Calculations on AgCuAu₂Sn₂ [Cmcm, #63] (-1.2% isotropic strain within the (001) plane) with DFT (PBE) yield a V/N of 19.7 Å³/atom.